We ran PET-MAD (a learned potential) on the Si jump along the Si(IV)–O–Si(IV) linkage in +12.0%-strained amorphous SiO$_2$ (model B, crossing no. 46, Si–O–Si angle of 160°) and found that its energy after the jump minus energy before is -0.185 eV and its migration barrier E$_m$ is 1.65 eV. When B migration along Si²⁺–O–Si³⁺ at the Si(001)/SiO$_2$ interface under -1.2% strain (model B, across site 19, Si–O–Si angle 148°) is calculated with HSE06, the defect formation energy E$_{form}$, taking the atom in crystalline silicon as the reference is 3.11 eV, the energy after the jump minus energy before is 0.493 eV and the migration barrier E$_m$ is 1.60 eV. When oxygen adsorbed on Nb(110) strained by +1% is calculated with PET-MAD (a learned potential), the adsorption energy of oxygen at a coverage of 1/4 ML is -5.86 eV, the differential O chemisorption energy (1/4 → 1/2 ML) is -5.71 eV, the adsorption energy of oxygen on increasing the coverage from 1/2 to 1 ML is -5.20 eV and the O–surface stretching frequency at 1/4 ML is 479 cm⁻¹. When the monolayer Pt/Au(111) surface with adsorbed oxygen is calculated with RPA (GPAW), the adsorption energy of oxygen at a coverage of 1/4 ML is -1.60 eV, the differential O chemisorption energy (1/4 → 1/2 ML) is -0.895 eV and the adsorption energy of oxygen on increasing the coverage from 1/2 to 1 ML is 0.279 eV. When the second structure of the Σ13(320) grain boundary in Mo with substitutional S at both the loose site and the tight site is calculated with r²SCAN (our DFT code, on a learned potential's structure), the specific grain boundary resistance is 1.317 fΩ m². We ran PET-MAD (a learned potential) on a Σ3(112) rhodium grain boundary containing a compressed-site vacancy and found that its per-defect segregation energy is -1.05 eV, its boundary energy γ is 1.63 J/m2 and its excess volume V$_{ex}$ is 0.383 angstrom. We ran r²SCAN (VASP, relaxed) on C diffusion via the Si²⁺-O-Si⁴⁺ pathway (across 26, ∠Si-O-Si = 159°) at the rough SiO$_2$/Si(001) interface and found that its defect formation energy E$_{form}$, taking the atom in crystalline silicon as the reference is 4.09 eV, its energy after the jump minus energy before is -0.323 eV and its migration barrier E$_m$ is 0.0032 eV. We ran HSE06 on Li hopping along O-Si⁴⁺-O at a Si(001)/SiO2 interface, model B (around 30: Si-O-Si 153° and 157°) at -1.5% strain and found that its defect formation energy E$_{form}$, taking the atom in crystalline silicon as the reference is -0.556 eV, its energy after the jump minus energy before is -0.276 eV and its migration barrier E$_m$ is 0.0463 eV.